1. MnFeNi(11-20) surface [P3m1, trigonal], 4.9 Å film: DFT (PBEsol) (remark: doubtful) avg. NN distance rNN 2.282 Å, slab thickness between the outermost nuclei 3.493 Å, minimum distance between any two atoms 2.247 Å
2. CdHgZnS3(010) surface [Imm2, orthorhombic], 7.9 Å film: DFT-LDA avg. NN distance rNN 2.364 Å, slab thickness between the outermost nuclei 6.394 Å, minimum distance between any two atoms 2.253 Å
3. SiC (silicon carbide) [P-6m2, hexagonal], 2D form, 1 layer: r2SCAN+rVV10 avg. NN distance rNN 1.776 Å, vertical distance between the top and bottom atoms 0.000 Å, cell parameter a 3.076 Å
4. MnFe2 [P-3m1], (0001) surface, 11.9 Å film: DFT (PBEsol) (remark: doubtful) avg. NN distance rNN 2.278 Å, slab thickness between the outermost nuclei 10.86 Å, minimum distance between any two atoms 2.135 Å